Simulation summary

Calculations on NaGaI4 [I-4, #82] with DFT-PBEsol yield a formation enthalpy of -0.93 eV/atom. With WC, we obtain for chalcopyrite-type zinc silicon phosphide a formation enthalpy of -0.32 eV/atom. When it is measured, the formation enthalpy is -123.9 kJ/mol. Calculations on AcLuSe3 [Cmcm, #63] with r2SCAN+rVV10 yield a formation enthalpy of -2.28 eV/atom. With DFT-r2SCAN, we obtain for V4MnOs5 [Amm2, #38] a formation enthalpy of -0.15 eV/atom. Calculations on KRbLi2ZrTe4 [P2, #3] with AM05 (remark: doubtful: it includes the strain energy of another functional's geometry) yield a formation enthalpy of -0.97 eV/atom. Calculations on CaCd2ZnTe4 [R3m, #160] with DFT (LDA) yield a formation enthalpy of -0.60 eV/atom. Calculations on In5Ge [Cmmm, #65] with DFT-PBEsol yield a formation enthalpy of 0.07 eV/atom. Calculations on LiInO2 [R-3m] with DFT-PBEsol yield a formation enthalpy of -1.80 eV/atom. With DFT-PBEsol, we obtain for ordered In0.8Ga0.2P0.4Sb0.6 [R3m, #160] a formation enthalpy of -0.10 eV/atom. Calculations on LaGaO3 [P63/mmc] with DFT-HSE06 yield a formation enthalpy of -2.68 eV/atom. Calculations on Ag2HgSiTe2Se2 [Pc, #7] with DFT (LDA) (remark: doubtful: it includes the strain energy of another functional's geometry) yield a formation enthalpy of -0.13 eV/atom. Calculations on Ba2CrSbSO5 [I4mm, #107] with DFT-PBEsol yield a formation enthalpy of -1.91 eV/atom. Calculations on CsAsSTe [R3m] with RPA@r2SCAN yield a formation enthalpy of -0.54 eV/atom. With vdW-DF2, we obtain for ordered Hg0.25Zn0.75S0.25Te0.75 [Amm2, #38] a formation enthalpy of -0.43 eV/atom. Calculations on In3BN2P2 [Pm] with DFT-PBEsol yield a formation enthalpy of -0.04 eV/atom. With PET-OMat-S+D3(BJ) (machine-learned potential), we obtain for Na5CuSb2 [R-3m, #166] a formation enthalpy of -0.33 eV/atom. Calculations on ordered Sn0.125Ge0.875 [P-4m2, #115] with DFT-r2SCAN yield a formation enthalpy of 0.03 eV/atom. With r2SCAN-L, we obtain for Ag2SiSe3 [Imm2] (remark: doubtful: it includes the strain energy of another functional's geometry) a formation enthalpy of -0.25 eV/atom. Calculations on Al6As5N [P31m] with rMS-RPBEl (remark: doubtful: it includes the strain energy of another functional's geometry) yield a formation enthalpy of -0.55 eV/atom. Calculations on KPN2 [Fd-3m] with DFT-HSE06 yield a formation enthalpy of -0.55 eV/atom. With DFT-r2SCAN, we obtain for MnFe2Co3 [P4/mmm, #123] a formation enthalpy of -0.25 eV/atom. Calculations on VNiIrPt [Pmmm, #47] with WC (remark: doubtful: it includes the strain energy of another functional's geometry) yield a formation enthalpy of -0.37 eV/atom. Calculations on ordered Ba0.5Sr0.5Ir2Ge2 [Cmmm, #65] with MACE-MPA-0 (machine-learned potential) yield a formation enthalpy of -0.62 eV/atom. With rVV10, we obtain for HfS2Cl2 [P-1] a formation enthalpy of -1.54 eV/atom.